{"compound": "WC-type TaC", "space_group": "P-6m2", "system": "(11-20) surface, 7.6 Å thin film", "method": "RPBE", "remark": "doubtful: it includes the strain energy of another functional's geometry", "γ_surf [J m-2]": 2.5, "measured": "TaC (phase not stated): mean surface energy 1.29 J/m² (1373 K)"}
{"compound": "orthorhombic NbHf2VO8", "space_group": "C222", "method": "DFT (PBEsol)", "enthalpy of formation [eV per atom]": -3.1}
{"compound": "trigonal LiCuInGaO4", "space_group": "P3m1", "method": "revPBE+D3(BJ)+U", "electron band mass [m0]": 0.33}
{"compound": "W4MoN5", "space_group": "Amm2", "system": "S substituting for N (site 3 of 5), 10% S", "method": "DFT (PBE)", "density of states within about 0.4 eV of the Fermi energy [states/eV per atom]": 0.480}
{"compound": "trigonal CaGaAl2As", "space_group": "P3m1", "system": "(11-20) surface, 4.2 Å thin film", "method": "DFT (LDA)", "remark": "doubtful: it includes the strain energy of another functional's geometry", "γ_surf [J m-2]": 0.8}
{"compound": "O3-NaScO2", "space_group": "R-3m", "system": "Mg substituting for Sc, 1 in 7", "method": "DFT (PBEsol)", "unit cell dimension a [Å]": 3.138, "length of lattice vector c [Å]": 16.22, "mean distance between the dopant and its 6 nearest neighbours [Å]": 2.146, "ΔV/V (per-atom volumes) [%]": -0.568}
{"compound": "hexagonal MoSeTe", "space_group": "P63mc", "method": "rev-vdW-DF2", "V/N [A^3/atom]": 23}
{"compound": "cubic Mg2Sn", "system": "neutral vacancy on the Mg sublattice (VMg), in the tin-rich limit, using a cell of 24 atoms", "method": "DFT (PBE)", "remark": "doubtful", "formation energy [eV]": 0.9}
{"compound": "tetragonal ordered Hf0.5Zr0.5N", "space_group": "I41/amd", "method": "PET-OMat-S (machine-learned potential)", "V/N [A^3/atom]": 12}
{"compound": "wurtzite AlN", "space_group": "P63mc", "system": "(10-10) surface, 8.1 Å thin film", "method": "HSE06@PBE", "ionization energy [eV]": 6.5, "measured": "AlN (P63mc): ionisation energy 9.5 eV (air-exposed epitaxial film, unchanged after sputter and anneal, synchrotron ARUPS)"}
{"compound": "orthorhombic ordered In0.5Al0.25Ga0.25P0.75As0.25", "space_group": "Amm2", "system": "neutral Al antisite on the In site (AlIn), vs. pure elements, 32 atoms/cell", "method": "DFT (r2SCAN)", "formation energy [eV]": -0.7}
{"compound": "cubic ordered BaZr0.5Ti0.5O3", "space_group": "Fm-3m", "method": "DFT (LDA)", "density [g/cc]": 6.421, "average nearest-neighbor distance ⟨dNN⟩ [Å]": 2.154, "unit cell dimension a [Å]": 8.079, "mean interatomic distance between zirconium and its 6 nearest neighbouring atoms [Å]": 2.074, "mean interatomic distance between titanium and its 6 nearest neighbouring atoms [Å]": 1.965}